formula & space group & method & result \\
\hline
HoIrSn & P$\bar{6}$2m, No. 189 & r²SCAN & states at Fermi level with spin-orbit coupling 0.61 per eV per atom \\
Ti$_2$Mn$_2$CoIrGe$_2$ & P$\bar{4}$m2, No. 115 & r²SCAN & states at Fermi level with spin-orbit coupling 0.02 per eV per atom \\
HfZrIn2 & Cmmm & r²SCAN & states at Fermi level with spin-orbit coupling 0.56 per eV per atom \\
ScHf$_2$Ni$_4$Ge$_2$Si$_2$ & Immm, No. 71 & r²SCAN & states at Fermi level with spin-orbit coupling 0.57 per eV per atom \\
KHf$_2$S$_4$ & P2/m, No. 10 & r2SCAN+rVV10 & states at Fermi level with spin-orbit coupling 0.31 per eV per atom; cohesive energy with spin-orbit coupling 5.50 eV/atom \\
Y$_6$RuIr$_5$ & Immm, No. 71 & r²SCAN & states at Fermi level with spin-orbit coupling 0.30 per eV per atom; cohesive energy with spin-orbit coupling 5.98 eV/atom \\
BaPdPtAl$_5$ & Imm2, No. 44 & r²SCAN & states at Fermi level with spin-orbit coupling 0.29 per eV per atom \\
ThAu$_4$ & C2/m, No. 12 & r²SCAN & states at Fermi level with spin-orbit coupling 0.40 per eV per atom \\
Fe$_2$CoIr$_3$ & Cmmm, No. 65 & r²SCAN & states at Fermi level with spin-orbit coupling 0.43 per eV per atom; cohesive energy with spin-orbit coupling 5.56 eV/atom \\
Y2Pt & C2/m & r²SCAN & states at Fermi level with spin-orbit coupling 0.66 per eV per atom; cohesive energy with spin-orbit coupling 5.38 eV/atom \\
Y$_2$GeTe & R$\bar{3}$m, No. 166 & r2SCAN+rVV10 & states at Fermi level with spin-orbit coupling 0.11 per eV per atom \\
V$_4$WCr$_5$ & P4/mmm, No. 123 & r²SCAN & states at Fermi level with spin-orbit coupling 0.79 per eV per atom; cohesive energy with spin-orbit coupling 4.31 eV/atom \\